Computed values

1. Ti in P63/mmc, free-standing 0.59 nm diameter [10-10] nanowire, 8 atoms per repeat: r²SCAN (remark: not checked against measurements; partly reconstructed from the ideal cut; magnetic here, unlike the bulk, perhaps spuriously) excess energy over the bulk crystal (0 K) 1.548 eV/atom, excess energy per nominal surface area (0 K) 2.11 J/m²
2. cubic TaC (tantalum(IV) carbide) in Fm$\bar{3}$m, freestanding 0.39-nm-thick (111)-oriented thin film, 3-layer slab, Ta-terminated on both sides: r²SCAN (remark: not checked against measurements) excess energy over the bulk crystal (0 K, surplus atoms referred to Ta metal) 0.808 eV/atom, excess energy per nominal surface area (0 K, surplus atoms referred to Ta metal) 2.25 J/m²